First-principles data

PBEsol gives a slab model of the (001) surface of Zn₃Cu₂Au₄ (about 12 Å thick (on the ordered crystal's own axes)) a near-Fermi-level density of states (DOS, window half-width ≈ 0.2 eV) of 0.269 states/eV per atom. HSE06 predicts that PdAu3 (P63/mmc) has a near-Fermi-level density of states (DOS, window half-width ≈ 0.2 eV) of 0.242 states/eV per atom. r2SCAN gives the (11-20) surface plane of palladium metaarsenate (PdAs₂O₆) (No. 162) (7.4 Å film) (remark: doubtful: the cells may differ in a second way, such as a distortion that only some of them made, so their differences needn't come from the stated change) a surface energy σ of 1.0 J/m2. PET-OMAD-S (machine-learned potential) gives Nb₄GeC₂Sb (No. 187) a wavenumber of the lowest-lying optical phonon at the Brillouin zone centre (negative if imaginary) of 86.05 cm^-1. PBEsol gives the (110) surface of BaCa (P4/nmm) (9.9 Å film) a surface energy σ of 0.4 J/m2. PBEsol gives a neutral vacancy on the Sn sublattice (VSn) in SnGe₅ (No. 164) (36-atom cell, Ge-rich) a formation enthalpy of 0.2 eV. r2SCAN gives a neutral Se-on-S antisite (SeS) (site 1 of 2) in PtY₈Se₃S₄ (No. 166) (64-atom cell) a mean outward NN displacement Δr around the defect of 0.053 Å and a maximum atomic displacement in the host lattice of 0.053 Å. HSE06 gives InCu₃Se₄ (No. 121) a near-Fermi-level density of states (DOS, window half-width ≈ 0.2 eV) of 0.532 states/eV per atom. HSE06 gives the (101) surface of Hf4CoAg (P4/mmm) (9.1 Å film) (remark: doubtful: it includes the strain energy of another functional's geometry) a surface energy σ of 2.4 J/m2. LDA predicts that a neutral Al-on-Y antisite (AlY) in AlYN₂ (No. 115) (32-atom cell, from the pure elements) (remark: doubtful: it includes the strain energy of another functional's geometry) has a formation enthalpy of 0.3 eV. HSE06 gives strontium peroxide (SrO₂) (No. 62) a calculated band gap of 4.4 eV. PBEsol predicts that RbCsBr₂F₂ (No. 107) has a calculated minimum direct band gap of 2.508 eV.